We ran r²SCAN on Sc6RhAs2 (#189) and found that its free-carrier plasma frequency is 2.03 eV, its RMS Fermi velocity is 2.59 ×10⁵ m/s, its product of resistivity and mean free path is 32.5 ×10⁻¹⁶ Ω m², its minimum plasma energy ħω_p is 1.33 eV, its plasma frequency along the direction where it is highest is 2.98 eV and its ρλ product along the best axis is 15.6 ×10⁻¹⁶ Ω m².

When Au2InSn (#59) is calculated with r²SCAN, the per-atom electron population of the occupied Au(5d) states is 9.6, the band center ε_5d − EF of occupied Au states is -5.11 eV, the per-atom electron population of the occupied In(5s) states is 1.4, the band center ε_5s − EF of occupied In states is -5.46 eV, the per-atom electron population of the occupied In(5p) states is 2.0 and the band center ε_5p − EF of occupied In states is -3.50 eV.